Computed values

Compound & Symmetry & System & Method & Remark & Result \\
\hline
LaCrSe3 & Pnma & - & Meep, on r2SCAN with the gap of HSE06 & - & ER of the wire-grid polarizer (WGP) at 365 nm 23.5 dB; transmittance of the wire-grid polariser at a wavelength of 365 nm 68 % \\
Y2Be2SiO7 & P-421m & temperature: 300 & Boltzmann equation in the hybrid HSE06 & - & orientationally averaged κ_ph at T = 300 K from the BTE with HSE06 force constants 7.10 W/mK; min. principal κ_L (300 K, BTE, HSE06) 6.85 W/mK; κ_L anisotropy (max/min) at 300 K from the HSE06 phonon BTE 1.11; average phonon broadening relative to mode frequency at 300 K from the BTE with the HSE06 hybrid functional 1.70 %; wave-like tunneling fraction of κ_L at 300 K from the Boltzmann transport equation with HSE06 8.51 % \\
Cu2HgSnTe2Se2 & C2 & gap: HSE06 & Meep, on r2SCAN+rVV10 & - & mask ΔBF between two pitches 6.0 nm; image contrast of the mask's dense lines 95.5 % \\
chalcopyrite AgAlSe2 & I-42d & - & ensemble Monte Carlo (on r2SCAN's valleys corrected by HSE06) & - & mean electron velocity over the first 50 nm of travel (E = 100 kV/cm) 3.03 10⁷ cm/s; electron drift velocity at 100 kV/cm 1.19 10⁷ cm/s \\
HfTaSe4 & C2/m & - & r2SCAN+rVV10 & - & a-axis plasma frequency 2.03 eV; unscreened plasma frequency along b 4.47 eV; intraband plasma frequency for c-axis polarisation 3.92 eV; maximum plasma frequency over all directions 4.47 eV \\
Cu2MgSiTe4 & I-42m & - & AMSET without the carriers' screening of phonons (r2SCAN's bands fitted to HSE06's, with spin-orbit coupling) & - & polar optical phonon (POP) fraction of intrinsic electron scattering at 600 K 83 %; AMSET n-type PF_best/PF_worst at 600 K and the optimal doping for the best axis 2.0; n-type PF_max at 600 K (AMSET, best axis) 16.6 μW/(cm K²); electrical conductivity at an electron concentration of 10¹⁹ cm⁻³ and 600 K (AMSET) 90 S/cm; AMSET-calculated mobility at 600 K for an electron concentration of 10¹⁹ cm⁻³ 56 cm2/V·s \\
palmierite-type Sr3(PO4)2 & - & gap: HSE06, wavelength: 589, thickness: 500 & r2SCAN with independent particles and HSE06's gap, where absorption reaches 1 per μm & by direct transitions alone, 0.41 eV above the indirect gap & photon energy at α = 1 × 10⁴ cm⁻¹ 7.85 eV \\
VFe3Si2 & P-3m1 & - & r2SCAN & - & bulk elastic modulus 239 GPa \\
BaNb2O6 (100) & Pmma & - & r2SCAN & - & surface energy γ 0.82 J/m^2 \\
RbIrS2 & R-3m & - & G0W0 with spin-orbit coupling & - & calculated energy gap 2.20 eV \\
Hg2SnGeP4 & I-4 & - & r2SCAN & - & V/N 23.9 Å³ per atom \\
LaCrTeO6 & P-31c & temperature: 300, mass of: La, mass: 69.7 & Boltzmann equation in r2SCAN+U, with La's mass set to 69.7 & without scattering by spins & κ_lat,b(300 K) from r²SCAN+U BTE calculations with the mass of one atomic species changed 9.76 W/mK; c-axis lattice thermal conductivity at 300 K from the Boltzmann transport equation in r2SCAN+U with the atomic mass of one element modified 6.32 W/mK \\